freestanding (101)-oriented tetragonal Hf0.5Zr0.5O2 (P42/nmc) thin film with a thickness of 3 cation layers, indexed on a 3.6 × 3.6 × 5.2 Å cell, Hf and Zr in alternate planes, with 4 × (O replaced by 2 F) on each face per 45 Å² cell | r2SCAN on r2SCAN+rVV10 geometries (remark: not checked against measurements) | energy of the crystal that it was cut from relative to the bulk monoclinic (P21/c) phase: 114.1 meV per cation
freestanding (101)-oriented ZrO2 thin film 8 cation layers thick, cut from the ferroelectric orthorhombic Pca2_1 phase, polar axis c, with 1 × (O replaced by 2 Cl) on each face per 37 Å² cell, faces named by its polarization as cut | LDA on r2SCAN+rVV10 geometries (remark: not checked against measurements) | energy of the crystal that it was cut from relative to the bulk monoclinic (P21/c) phase: 40.1 meV per cation
freestanding (001)-oriented HfO2 thin film 6 cation layers thick, cut from the ferroelectric orthorhombic Pca2_1 phase, polar axis c, with 3 H2O taken up on each face per 26 Å² cell, faces named by its polarization as cut | LDA on r2SCAN+rVV10 geometries (remark: not checked against measurements) | energy of the crystal that it was cut from relative to the bulk monoclinic (P21/c) phase: 48.6 meV per cation